When Co₂NiCu₃Sn₆ intermetallic (R3̄, rhombohedral) is calculated with DFT (r2SCAN), the lattice parameter along the a axis is 6.950 Å, the cell parameter along the c axis is 15.16 Å, the density is 8.477 g/cm3, the average distance from each atom to its closest neighbor is 2.550 Å, the min. Sn–1NN distance is 2.577 Å and the maximum first-shell bond length around tin is 2.708 Å.
When Ba₃Sr intermetallic (P4/mmm, tetragonal) is calculated with DFT (r2SCAN), the lattice parameter along the a axis is 5.022 Å, the cell parameter along the c axis is 9.945 Å, the density is 3.307 g/cm3 and the average distance from each atom to its closest neighbor is 4.322 Å.
We ran r²SCAN+rVV10 on Ca3Tl3SeS2Cl3 (Cm) and found that its lattice parameter along the a axis is 7.060 Å, its cell length b is 12.22 Å, its cell parameter along the c axis is 8.150 Å, its density is 4.847 g/cm3, its average distance from each atom to its closest neighbor is 2.843 Å and its angle β between the conventional lattice vectors a and c is 106.8 °.
We ran DFT (r2SCAN) on Ti₂Ru₃Ga intermetallic (P4/mmm, tetragonal) and found that its lattice parameter along the a axis is 3.060 Å, its cell parameter along the c axis is 9.028 Å, its density is 9.205 g/cm3 and its average distance from each atom to its closest neighbor is 2.625 Å.
We ran DFT (r2SCAN) on RuNiCu intermetallic (I4mm, tetragonal) and found that its lattice parameter along the a axis is 2.565 Å, its cell parameter along the c axis is 10.89 Å, its density is 10.36 g/cm3 and its average distance from each atom to its closest neighbor is 2.516 Å.
In experiments on NaBr (cubic, Fm-3m) at ambient pressure, the density is 3.2 g/cm³ (298 K). In experiments on NaBr (rock salt, Fm-3m) at ambient pressure, a = 5.973 Å. We ran DFT-PBEsol on rock-salt NaBr (Fm-3m) (at 1.5 GPa) and found that its lattice parameter along the a axis is 5.811 Å, its density is 3.483 g/cm3, its average distance from each atom to its closest neighbor is 2.906 Å, its min. Na–1NN distance is 2.906 Å, its maximum first-shell bond length around sodium is 2.906 Å and its change in cell volume is -5.820 %.
We ran DFT-PBEsol on ScAlN₂ (scandium aluminum nitride) (Pmc2₁, orthorhombic) and found that its lattice parameter along the a axis is 3.408 Å, its cell length b is 6.120 Å, its density is 3.570 g/cm3 and its average distance from each atom to its closest neighbor is 1.940 Å.
We ran DFT (r2SCAN) on Pd2PtSn (P4/mmm) (-1.5% biaxial strain in the (001) plane) and found that its lattice parameter along the a axis is 3.931 Å, its cell parameter along the c axis is 4.113 Å, its density is 13.76 g/cm3, its average distance from each atom to its closest neighbor is 2.780 Å, its min. Pd–1NN distance is 2.780 Å and its maximum first-shell bond length around palladium is 2.845 Å.